DFT results

r²SCAN run on trigonal ordered Ta₀.₂₅Nb₀.₇₅Zn₂ (P3m1) finished: colour CIELAB (L*) = 78, colour CIELAB (a*) = 1, colour CIELAB (b*) = 5, colour CIELAB (C*) = 5
r²SCAN run on LaRh2GeSi (I4mm) finished: colour CIELAB (L*) = 72, colour CIELAB (a*) = 6, colour CIELAB (b*) = -1, colour CIELAB (C*) = 6
r²SCAN run on MgRh2Zn (Fm-3m) finished: colour CIELAB (L*) = 74, colour CIELAB (a*) = 3, colour CIELAB (b*) = -4, colour CIELAB (C*) = 4
r²SCAN run on trigonal ScZr₂Ru₃ (P3̄m1) finished: colour CIELAB (L*) = 75, colour CIELAB (a*) = 3, colour CIELAB (b*) = 2, colour CIELAB (C*) = 4
r²SCAN run on hexagonal Hf₆RhAs₂ (P6̄2m) finished: colour CIELAB (L*) = 78, colour CIELAB (a*) = 3, colour CIELAB (b*) = 3, colour CIELAB (C*) = 4
r²SCAN run on hexagonal Hf₄ZnPN₂ (P6̄m2) finished: colour CIELAB (L*) = 78, colour CIELAB (a*) = 0.00, colour CIELAB (b*) = 4, colour CIELAB (C*) = 4
r²SCAN run on hexagonal Ca₃Ni₈In₄ (P6₃mc) finished: colour CIELAB (L*) = 82, colour CIELAB (a*) = 0.00, colour CIELAB (b*) = 4, colour CIELAB (C*) = 4
r²SCAN run on cubic Sc₄PdGa₁₂ (Im3̄m) finished: colour CIELAB (L*) = 81, colour CIELAB (a*) = 2, colour CIELAB (b*) = -1, colour CIELAB (C*) = 2
r²SCAN run on cubic MoMn₄Ga (F4̄3m) finished: colour CIELAB (L*) = 83, colour CIELAB (a*) = 0.00, colour CIELAB (b*) = 4, colour CIELAB (C*) = 4
r²SCAN run on Ca2AgIn5 (Cmcm) finished: colour CIELAB (L*) = 84, colour CIELAB (a*) = 1, colour CIELAB (b*) = -2, colour CIELAB (C*) = 2
r²SCAN run on tetragonal CaNiRuAs₂ (I4̄m2) finished: colour CIELAB (L*) = 75, colour CIELAB (a*) = -1, colour CIELAB (b*) = 8, colour CIELAB (C*) = 8
r²SCAN run on La2RuAg (P4/mmm) finished: colour CIELAB (L*) = 79, colour CIELAB (a*) = -3, colour CIELAB (b*) = -2, colour CIELAB (C*) = 3
r²SCAN run on trigonal ScHfNi₂Sn₂ (P3m1) finished: colour CIELAB (L*) = 75, colour CIELAB (a*) = 3, colour CIELAB (b*) = 4, colour CIELAB (C*) = 5
r²SCAN run on orthorhombic BaIn₂ (Imma) finished: colour CIELAB (L*) = 82, colour CIELAB (a*) = 0.00, colour CIELAB (b*) = -2, colour CIELAB (C*) = 2
r²SCAN run on orthorhombic BaPt₃GeSb (Cmcm) finished: colour CIELAB (L*) = 74, colour CIELAB (a*) = 4, colour CIELAB (b*) = 0.00, colour CIELAB (C*) = 4
r²SCAN run on hexagonal Ni₃In₂Sn (P6/mmm) finished: colour CIELAB (L*) = 77, colour CIELAB (a*) = 8, colour CIELAB (b*) = 12, colour CIELAB (C*) = 15
r²SCAN run on PdPtGe2 (Pmc21) finished: colour CIELAB (L*) = 79, colour CIELAB (a*) = -2, colour CIELAB (b*) = 1, colour CIELAB (C*) = 2
r²SCAN run on Hf2TiNi3 (Pmmn) finished: colour CIELAB (L*) = 76, colour CIELAB (a*) = 1, colour CIELAB (b*) = 3, colour CIELAB (C*) = 3
r²SCAN run on Zr2PdGe2 (P4/mbm) finished: colour CIELAB (L*) = 73, colour CIELAB (a*) = 0.00, colour CIELAB (b*) = 1, colour CIELAB (C*) = 1
r²SCAN run on PdPt2Sn6 (P-3m1) finished: colour CIELAB (L*) = 83, colour CIELAB (a*) = -2, colour CIELAB (b*) = 0.00, colour CIELAB (C*) = 2
r²SCAN run on rhombohedral Mg₄ZnGa (R3̄m) finished: colour CIELAB (L*) = 75, colour CIELAB (a*) = -13, colour CIELAB (b*) = -23, colour CIELAB (C*) = 27
r²SCAN run on orthorhombic BaMg₆Zn₆ (Immm) finished: colour CIELAB (L*) = 92, colour CIELAB (a*) = -1, colour CIELAB (b*) = 0.00, colour CIELAB (C*) = 1
r²SCAN run on tetragonal Sr₂CuAu₄Si₃ (P4̄m2) finished: colour CIELAB (L*) = 78, colour CIELAB (a*) = 1, colour CIELAB (b*) = -4, colour CIELAB (C*) = 4
r²SCAN run on orthorhombic Sc₃Mg₄Pd₄ (Immm) finished: colour CIELAB (L*) = 83, colour CIELAB (a*) = -1, colour CIELAB (b*) = 15, colour CIELAB (C*) = 15
r²SCAN run on cubic MgTiCoPt (F4̄3m) finished: colour CIELAB (L*) = 80, colour CIELAB (a*) = -2, colour CIELAB (b*) = 0.00, colour CIELAB (C*) = 2
r²SCAN run on tetragonal BaNiPdAs₂ (I4̄m2) finished: colour CIELAB (L*) = 61, colour CIELAB (a*) = 6, colour CIELAB (b*) = -4, colour CIELAB (C*) = 7
r²SCAN run on hexagonal Ni₃ZnSi₂ (P6/mmm) finished: colour CIELAB (L*) = 82, colour CIELAB (a*) = 0.00, colour CIELAB (b*) = 13, colour CIELAB (C*) = 13
r²SCAN run on tetragonal CaFeCoC₂ (I4̄m2) finished: colour CIELAB (L*) = 72, colour CIELAB (a*) = -1, colour CIELAB (b*) = 4, colour CIELAB (C*) = 4
r²SCAN run on Ca2Ir3ZnSi4 (P-4m2) finished: colour CIELAB (L*) = 82, colour CIELAB (a*) = 4, colour CIELAB (b*) = 18, colour CIELAB (C*) = 18
r²SCAN run on tetragonal Ti₂Mn₃Al (P4/mmm) finished: colour CIELAB (L*) = 74, colour CIELAB (a*) = 2, colour CIELAB (b*) = 2, colour CIELAB (C*) = 3
r²SCAN+rVV10 run on La2AuN (Pnma) finished: colour CIELAB (L*) = 60, colour CIELAB (a*) = 8, colour CIELAB (b*) = 6, colour CIELAB (C*) = 10
r²SCAN run on tetragonal CaCu₁₂ (I4/mmm) finished: colour CIELAB (L*) = 83, colour CIELAB (a*) = 3, colour CIELAB (b*) = 5, colour CIELAB (C*) = 6